{"compound": "PtNi3", "space_group": "C2/m", "system": "(100) surface, 12.7 Å film", "method": "PBE", "E_vac − EF [eV]": 5.20}
{"compound": "TiCrC2", "space_group": "R-3m", "system": "(11-20) surface, 4.4 Å film", "method": "PBEsol", "remark": "doubtful", "E_vac − EF [eV]": 4.33}
{"compound": "Ge2N2O", "space_group": "Cm", "method": "HSE06@PBE", "theoretical widest band gap in the vicinity of the Fermi level [eV]": 4.096, "theoretical occupied-unoccupied gap [eV]": 4.096}
{"compound": "ordered Sc0.5Al0.5N", "space_group": "R-3m", "system": "Ge(Al), 1 in 7", "method": "PBEsol", "theoretical widest band gap in the vicinity of the Fermi level [eV]": 0.814, "theoretical occupied-unoccupied gap [eV]": 0.000}
{"compound": "SbGaSe2Te", "space_group": "C2/m", "system": "nanosheet, 2 layers", "method": "PBE+D3(BJ)", "remark": "doubtful: the cells may differ in a second way, such as a distortion that only some of them made, so their differences needn't come from the stated change", "cleavage energy [J/m2]": 0.16}
{"compound": "BN", "space_group": "P-6m2", "system": "sheet, 4 layers", "method": "r²SCAN+rVV10", "remark": "doubtful", "conduction band minimum below the vacuum level [eV]": 1.18, "experiment": "BN (cubic, F-43m): electron affinity -0.3 eV"}
{"compound": "IrPd", "space_group": "R-3m", "method": "PET-OMat-S (machine-learned potential)", "mean atomic volume [Å³/atom]": 14.8}
{"compound": "ordered Ge1.5Si1.5N4", "space_group": "Pm", "system": "Al(Si) (site 1 of 3), 1 in 6", "method": "r²SCAN", "remark": "doubtful", "total spin moment ms of the cell [μB]": 0.029, "largest single-site spin moment (m_max) [μB]": 0.005}
{"compound": "ordered Zr0.5Ti0.5Ge0.5Si1.5 (100) surface", "space_group": "C2", "system": "4.4 Å film", "method": "PBE", "theoretical bandgap [eV]": 0.00}
{"compound": "ordered TiGe0.75Si1.25", "space_group": "C2", "system": "Sb(Ge) (site 2 of 3), 1 in 9", "method": "PBEsol", "density of states within about 0.4 eV of the Fermi energy [states/eV per atom]": 0.345}
{"compound": "Pd2HgCoO4", "space_group": "C2/m", "method": "PBE", "density of states within about 0.2 eV of the Fermi energy [states/eV per atom]": 0.437}
{"compound": "K2ClBr", "space_group": "R-3m", "system": "(10-10) surface, 5.1 Å film", "method": "LDA", "conduction band minimum below the vacuum level [eV]": 1.89}
{"compound": "NiCu2Al4", "space_group": "R3m", "system": "Ni(Al)^0 (site 2 of 4), 28-atom cell", "method": "PBE", "density of states within about 0.4 eV of the Fermi energy [states/eV per atom]": 0.482}
{"compound": "corundum-type Ga2O3 (0001) surface", "system": "6.7 Å film", "method": "PBEsol", "conduction band minimum below the vacuum level [eV]": 4.09, "experiment": "Ga2O3 (β): electron affinity 4 eV (bulk)"}
{"compound": "ordered Ba0.75Sr0.25SnO3", "space_group": "Im-3m", "method": "SevenNet-l3i5 (machine-learned potential)", "mean atomic volume [Å³/atom]": 14.5}
{"compound": "Ga4AlB3N4As4", "space_group": "P3m1", "method": "PET-OMat-S (machine-learned potential)", "enthalpy of formation [eV/atom]": -0.20}